Simulation summary

According to HSE06, a defect of charge +2 consisting of holes self-trapped as a peroxide in an amorphous oxide of indium, gallium and zinc in the atomic ratio 2:3:1 (on atoms within a few angstroms of one oxygen site at the valence band top, originally bonded to gallium at 1.86 Å, zinc at 1.88 Å and indium at 2.06 Å) (remark: a learned potential made the glass; not checked against measurements, and a related check on crystals missed; one site in one model; includes a lasting rearrangement of the glass) has a charge-state transition level (0/+2) under the CBM of 1.92 eV and a charge-state transition level (0/+2) referenced to the VBM of 0.69 eV. At the HISS level, O_i in a-In-Zn-O (In:Zn = 1:1) (at a site where it rests at charge 0 as a peroxide ion, with O bonded to Zn at 2.08 Å, In at 2.18 Å, and O bonded to Zn at 1.96 Å, In at 2.19 Å, Zn at 2.36 Å) (remark: a learned potential made the glass; not checked against measurements, and a related check on crystals missed; a single hole may be bound too weakly; one site in one model) shows a charge-state transition level (-1/0) under the CBM of 0.30 eV, a charge-state transition level (-2/-1) under the CBM of 1.70 eV, a charge-state transition level (-1/0) referenced to the VBM of 2.67 eV and a charge-state transition level (-2/-1) referenced to the VBM of 1.27 eV. According to r2SCAN, N occupying the oxygen site in underdense a-InGaZnO4 (ρ = 4.75 g cm⁻³) (O site with Ga–O = 1.86 Å and Zn–O = 1.96, 2.00, 2.07 Å before defect formation) (remark: a learned potential made the glass; not checked against measurements, and a related check on crystals missed; a single hole may be bound too weakly; one site in one model) has a charge-state transition level (-1/0) under the CBM of 0.63 eV and a charge-state transition level (-1/0) referenced to the VBM of 0.45 eV. At the r2SCAN level, F on O's site in amorphous In-Ga-Zn oxide (In:Ga:Zn = 4:2:3) (at an O site originally bonded to Ga at 1.83 Å, Zn at 2.03 Å, In at 2.18 Å) (remark: a learned potential made the glass; not checked against measurements; one site in one model; in a larger cell the conduction band may take its electrons) shows a charge-state transition level (-1/+1) under the CBM of -1.22 eV. According to HSE06, nitrogen substituting for oxygen in amorphous indium zinc oxide with In:Zn = 1:3 (mean of the values at the individual sites) (remark: a learned potential made the glass; not checked against measurements, and a related check on crystals missed; the RPA puts such levels lower in energy) has a charge-state transition level (-1/+1) under the CBM of 0.63 eV. According to r2SCAN+rVV10+SOC, Ti_B in free-standing monolayer h-BN (remark: the conduction band edge is a weakly bound state; such values missed their lab check) has a charge-state transition level (0/+1) under the CBM of 4.08 eV. According to DD-PBE0, self-localized holes in the peroxide configuration (q = +2) in an amorphous In-Ga-O network with 2 In to every 1 Ga (within a few Å of a VBM O site, initial bond lengths: O–Ga 1.82 Å, O–In 2.11 and 2.25 Å) (remark: a learned potential made the glass; not checked against measurements, and a related check on crystals missed; one site in one model) has a charge-state transition level (0/+2) under the CBM of 1.79 eV and a charge-state transition level (0/+2) referenced to the VBM of 1.56 eV. According to DD-PBE0, nitrogen incorporated in place of oxygen in the amorphous In2O3 network (site: O, original bonds: O–In 2.07 Å, O–In 2.08 Å, O–In 2.14 Å) (remark: a learned potential made the glass; not checked against measurements, and a related check on crystals missed; one site in one model) has a charge-state transition level (-1/+1) under the CBM of 0.48 eV and a charge-state transition level (-1/+1) referenced to the VBM of 2.18 eV.